Calculated properties

Task: estimate the MS-B86bl result for Au4Cu5 (I4/mmm).
Answer: density of states within about 0.4 eV of the Fermi level 0.275 states/eV per atom

Task: estimate the PET-MAD-S 1.6 (machine-learned potential) result for a neutral In-on-Ga antisite in Sc5In4Ga (P4/mmm) (40-atom cell, from the pure elements).
Answer: defect formation energy 0.24 eV

Task: estimate the optB88-vdW result for BaIr2Sn2 (I4/mmm, no. 139).
Answer: density of states within about 0.2 eV of the Fermi level 0.336 states/eV per atom

Task: estimate the HSE06 result for the P(O) defect in ordered Mg0.75Zn0.25O (P-43m, no. 215) (1 out of 16).
Answer: calculated widest gap near the Fermi level 1.522 eV, calculated gap between filled and empty levels 0.605 eV, net spin moment of the cell 1 μB and largest spin moment on one atom 0.337 μB

Q: What does r2SCAN+SOC give for BiCu4In3 (Pmm2, no. 25) (remark: doubtful: it includes the strain energy of another functional's geometry)?
A: The energy of formation is 0.05 eV per atom.

Q: What does r2SCAN+SOC give for the (11-20) surface of Mg2Zn3SSe4 (R3m) (6.0 Å film) (remark: doubtful: it includes the strain energy of another functional's geometry)?
A: The surface energy is 0.49 J/m².

Task: estimate the optPBE-vdW result for Ca2MnO6Sb (P21/m, no. 11) (remark: not the ground state).
Answer: largest spin moment on one atom 3.572 μB

Task: estimate the rev-vdW-DF2 result for the Sb(Si) defect in GeSiZr3 (C2/m, no. 12) (1 out of 6) (remark: doubtful: it includes the strain energy of another functional's geometry).
Answer: substitution energy 0.75 eV

Task: estimate the HSE12s result for an Au5Ta(10-10) slab (P-62m, no. 189) (8.5 Å slab) (remark: doubtful: it includes the strain energy of another functional's geometry).
Answer: surface energy 1.39 J/m²

Task: estimate the r2SCAN result for a Mo3Nb2Ti(0 1 0) slab (Cmm2, no. 35) (9.0 Å slab).
Answer: mean distance to the nearest neighbour 2.690 Å, distance between the film's outermost nuclei 6.867 Å and shortest distance between two atoms 2.651 Å

Q: What does HSE06 give for Ni substituting for Cu in Cu2SiS3 (Cmc21) (1 in 12)?
A: The lattice constant a is 6.429 Å, the lattice constant b is 10.98 Å, the lattice constant c is 6.064 Å, the mean distance from the doped site to its 4 nearest neighbours is 2.312 Å and the change in volume per atom is -0.161 %.

Task: estimate the BEEF-vdW result for Co6Nb5Ti (Immm, no. 71) (remark: doubtful: it includes the strain energy of another functional's geometry).
Answer: energy of formation -0.15 eV per atom

As measured, UGeTe (I4/mmm) has an ordered moment of 1.5 μB (UGeTe type, for U).
Q: What does HSE06 give for UGeTe (I4/mmm)?
A: The density of states within about 0.2 eV of the Fermi level is 0.217 states/eV per atom, the spin polarisation near the Fermi level is 18.32 % and the largest spin moment on one atom is 1.934 μB.

Q: What does PBEsol give for a BiCa(1 1 0) slab (P4/mmm, no. 123) (13.1 Å slab)?
A: The density of states within about 0.2 eV of the Fermi level is 0.478 states/eV per atom.

Q: What does r2SCAN give for a neutral W vacancy in WPt2Ni2 (C2/m) (30-atom cell)?
A: The mean outward shift of the defect site's first shell of neighbours is 0.008 Å and the largest shift of a host atom is 0.098 Å.

Q: What does HISS give for the (11-20) surface of KUF6 (R-3) (11.5 Å film)?
A: The calculated band gap is 5.61 eV.